Computed values

[DFT-LDA] cubic LaH₂: density of states within about 0.2 eV of the Fermi level = 0.318 states/eV per atom, mean Fermi velocity = 5.069 10⁵ m/s, shear modulus (Hill average) = 32.62 GPa, Young's modulus (Hill average) = 84.66 GPa, elastic constant C11 = 94.49 GPa, elastic constant C12 = 57.34 GPa
[EV93] tetragonal Fe₈Ag (I4/mmm, tetragonal): density of states within about 0.2 eV of the Fermi level = 0.780 states/eV per atom, spin polarisation near the Fermi level = -53.09 %, largest spin moment on one atom = 2.565 μB
[DFT (PBEsol)] tetragonal Pd₂Pt₂Al (I4/mmm, tetragonal), +3% uniaxial strain along [100]: density of states within about 0.2 eV of the Fermi level = 1.018 states/eV per atom, uniaxial stress, positive in tension = 2.991 GPa
[r2SCAN meta-GGA] orthorhombic Zr₂Ti₂Au (Cmmm, orthorhombic): density of states within about 0.2 eV of the Fermi level = 1.067 states/eV per atom, shear modulus (Hill average) = 44.21 GPa, Young's modulus (Hill average) = 117.2 GPa, Poisson's ratio (Hill average) = 0.325, longitudinal speed of sound in a polycrystal = 4.597 km/s, transverse speed of sound in a polycrystal = 2.340 km/s
[SCAN] tetragonal RhPd₈ (I4/mmm, tetragonal), +1.5% biaxial strain in the (001) plane: density of states within about 0.2 eV of the Fermi level = 2.076 states/eV per atom
[rev-vdW-DF2] tetragonal Ti₃Ru₂Fe (P4/mmm, tetragonal), at 12 GPa: density of states within about 0.2 eV of the Fermi level = 0.342 states/eV per atom
[r2SCAN meta-GGA] orthorhombic BaOsN₃ (Pmc2₁, orthorhombic), on the lattice of BaFeN3: density of states within about 0.2 eV of the Fermi level = 0.250 states/eV per atom
[TM] monoclinic Hf₃SnC₄ (Pm, monoclinic), on the lattice of Ge3SnC4: density of states within about 0.2 eV of the Fermi level = 0.526 states/eV per atom
[sX-LDA] tetragonal In₂Cu₂BiSb (P4̄m2, tetragonal), at 4 GPa (remark: doubtful: the k-mesh, or the interpolation on it, may be too coarse): density of states within about 0.2 eV of the Fermi level = 0.358 states/eV per atom
[OFR2] hexagonal Au₂SnSb (P6̄m2, hexagonal): density of states within about 0.2 eV of the Fermi level = 0.420 states/eV per atom
[rev-vdW-DF2] Sc2GeAt2 (R-3m), -3% biaxial strain in the (0001) plane, other dimensions held: density of states within about 0.2 eV of the Fermi level = 0.227 states/eV per atom, energy relative to the unstrained cell = 17.69 meV/atom, mean in-plane stress, positive in tension = -3.256 GPa
[DFT (PBEsol)] orthorhombic Sn₂Te₂Se (Cmc2₁, orthorhombic): density of states within about 0.2 eV of the Fermi level = 0.516 states/eV per atom
[DFT-LDA] Ba4Mg3Zn (P4/mmm), +1.2% biaxial strain in the (001) plane: density of states within about 0.2 eV of the Fermi level = 0.814 states/eV per atom, energy relative to the unstrained cell = 1.066 meV/atom, mean in-plane stress, positive in tension = 0.322 GPa
[DFT (PBEsol)] Co3PtAl4 (Im-3m): density of states within about 0.2 eV of the Fermi level = 0.466 states/eV per atom, spin polarisation near the Fermi level = 43.79 %, largest spin moment on one atom = 0.447 μB
[HSE06 hybrid DFT] tetragonal Pd₂NiIn (P4/mmm, tetragonal): density of states within about 0.2 eV of the Fermi level = 0.475 states/eV per atom, spin polarisation near the Fermi level = -64.39 %, shear modulus (Hill average) = 56.27 GPa, Young's modulus (Hill average) = 149.4 GPa, elastic constant C11 = 214.2 GPa, elastic constant C12 = 99.55 GPa
[HSE06 hybrid DFT] trigonal W₂RuNi₂Si₄ (P3m1, trigonal): density of states within about 0.2 eV of the Fermi level = 0.310 states/eV per atom